When Zr₄HfSiN₂ (space group P6̄m2) is calculated with DFT (r2SCAN), the density of states within about 0.2 eV of the Fermi energy is 0.564 states/eV per atom, the arithmetic mean of the Voigt and Reuss shear moduli is 72.65 GPa, the polycrystalline Young's modulus (Hill) is 188.4 GPa, the elastic stiffness constant C11 is 247.4 GPa, the elastic stiffness constant C12 is 111.0 GPa and the elastic stiffness constant C13 is 95.67 GPa. When La₃Au₂Sn₄ (space group C2/m) is calculated with DFT (r2SCAN), the density of states within about 0.2 eV of the Fermi energy is 0.466 states/eV per atom, the arithmetic mean of the Voigt and Reuss shear moduli is 32.76 GPa, the polycrystalline Young's modulus (Hill) is 84.30 GPa, the ν_VRH is 0.287, the polycrystalline longitudinal sound velocity is 3.609 km/s and the aggregate shear-wave velocity VS is 1.973 km/s. We ran MVS on CoReO₄ (space group Cmmm) and found that its density of states within about 0.2 eV of the Fermi energy is 0.360 states/eV per atom. When Ta₅Rh (space group Cmmm) (under uniaxial strain of +1% in the [100] direction) is calculated with DFT (PBEsol), the density of states within about 0.2 eV of the Fermi energy is 0.709 states/eV per atom, the strain energy is 0.747 meV/atom and the longitudinal stress in uniaxial tension (+) or compression (−) is 1.601 GPa. We ran TM on RuCo₃Ag (space group R3m) (at a pressure of 2 GPa) and found that its density of states within about 0.2 eV of the Fermi energy is 1.135 states/eV per atom, its degree of spin polarisation around EF is -36.77 % and its max. atomic spin moment ms is 1.824 Bohr magnetons. When Be2Hf (space group P6/mmm) (+1.5% uniaxial strain along [11-20]) is calculated with DFT (PBEsol), the density of states within about 0.2 eV of the Fermi energy is 0.550 states/eV per atom, the ⟨vF⟩ is 4.786 10⁵ m/s, the strain energy is 2.002 meV/atom and the longitudinal stress in uniaxial tension (+) or compression (−) is 3.382 GPa. When TaMoCo3Cu (space group R3m) is calculated with r2SCAN+rVV10, the density of states within about 0.2 eV of the Fermi energy is 0.909 states/eV per atom, the degree of spin polarisation around EF is -6.67 % and the max. atomic spin moment ms is 1.895 Bohr magnetons. We ran DFT (PBEsol) on Ni₃Sb₂ (space group Ibam) ((001) in-plane biaxial strain of +1%) and found that its density of states within about 0.2 eV of the Fermi energy is 0.472 states/eV per atom, its strain energy is 1.960 meV/atom and its average in-plane stress (σxx + σyy)/2 (tensile > 0) is 1.998 GPa.